Crystal	Space group	Method	Remark	Result
β-(AlxGa1−x)2O3 (x = 0.25)–β-Al1.25In0.5Ga0.25O3 heterointerface, pseudomorphic on β-Al1.25In0.5Ga0.25O3(−201)	-	a dielectric-dependent hybrid + spin-orbit coupling	-	electron barrier from the first layer into the second 0.347 eV; calculated first layer's gap 5.28 eV; calculated second layer's gap 5.59 eV
NaCl(100)/Sr3Sn2O7(100) stack	-	r2SCAN+rVV10 with HSE06 band edges	-	valence offset (film less substrate) -1.01 eV; conduction offset (film less substrate) 1.55 eV
SrS(100)/SrCN2(01-12) stack	-	r2SCAN+rVV10 with HSE06 band edges	-	valence offset (film less substrate) 0.267 eV; conduction offset (film less substrate) -0.725 eV
F-43m CuCl(110) on Cc Ga2Se3(010)	-	r2SCAN+rVV10 with HSE06 band edges	-	valence offset (film less substrate) 0.568 eV; conduction offset (film less substrate) 0.876 eV
Ga(111) on a NaScO2(10-14) substrate	-	r2SCAN+rVV10 with HSE06 band edges	this method failed a lab check: a barrier's change between two metals on one substrate	electron barrier 2.04 eV; hole barrier 3.75 eV
Os contact to ZnS(110)	-	DFT-r2SCAN	-	interface energy 2.34 J/m²
Tl(0001)/AlN(0001)A	-	r2SCAN+rVV10	-	shortest distance across 2.41 Å; interface dipole 0.920 eV
In(001)/Ba2PCl(10-14)	-	r2SCAN+rVV10	-	shortest distance across 2.55 Å; interface dipole 1.54 eV
Sc3AlO	Pm-3m, no. 221	DFT-r2SCAN	-	bulk modulus 109 GPa
CaF2(111)/Ca3SiO(110), fit 3	-	r2SCAN+rVV10	-	work of separation 0.627 J/m²; shortest distance across 2.36 Å; interface dipole -0.699 eV
Fm-3m BaO(100) on R-3m Th3N4(0001)	-	r2SCAN+rVV10 with HSE06 band edges	-	valence offset (film less substrate) -1.40 eV; conduction offset (film less substrate) -0.408 eV
SrHfO3(001)/MgB7(010) stack	-	r2SCAN+rVV10 with HSE06 band edges	-	valence offset (film less substrate) -3.75 eV; conduction offset (film less substrate) -0.159 eV
Nb2AlC(0001)/hexagonal GaN(10-10)	-	r2SCAN+rVV10	this method failed a lab check: work of separation	work of separation 3.74 J/m²
Co(0001)/Ti-ended PbTiO3(100) interface	-	r2SCAN+rVV10	this method failed a lab check: a work of adhesion's change between two substrates	work of separation 1.70 J/m²; work of adhesion (at most twice the metal's surface energy) 1.70 J/m²; contact angle 110 degrees
Al(111)/Ta2AlC(0001)	-	r2SCAN+rVV10	-	work of separation 4.00 J/m²; shortest distance across 2.63 Å; contact potential -1.03 eV
Au(111) on a TaON(100) substrate	-	r2SCAN+rVV10 with HSE06 band edges	this method failed a lab check: a barrier's change between two metals on one substrate	electron barrier 0.504 eV; hole barrier 2.57 eV
tetragonal MoO2(100)/AlN(11-20)	-	r2SCAN+rVV10	this method failed a lab check: work of separation	work of separation 1.97 J/m²
In0.25Ga0.75N/GaN on GaN(10−10)	-	HSE06 + spin-orbit coupling	this method failed a lab check: barrier for holes	hole barrier from the first layer into the second 0.204 eV
cubic La(111) on an Ag3AsS4(010) substrate	-	r2SCAN+rVV10 with HSE06 band edges	this method failed a lab check: a barrier's change between two metals on one substrate	electron barrier 0.551 eV; hole barrier 1.04 eV
Ba2LaN2Br	P-3m1, no. 164	r2SCAN+rVV10	-	calculated band gap 1.0 eV
P-3m1 Sc2C(0001) on P-3m1 PtSe2(0001)	-	r2SCAN+rVV10	-	work of separation 2.33 J/m²; shortest distance across 2.58 Å; contact potential -0.653 eV
NaTlO2(10-14)/orthorhombic BaTiO3(010) stack	-	r2SCAN+rVV10 with HSE06 band edges	-	valence offset (film less substrate) -0.457 eV; conduction offset (film less substrate) -2.15 eV
SrCl2(111)/ScAlN2(010) [wurtzite (10-10)] stack, fit 3	-	r2SCAN+rVV10 with HSE06 band edges	-	valence offset (film less substrate) -1.99 eV; conduction offset (film less substrate) 0.447 eV
Au(100)/BaO(100)	-	r2SCAN+rVV10	-	shortest distance across 3.05 Å; interface dipole 2.10 eV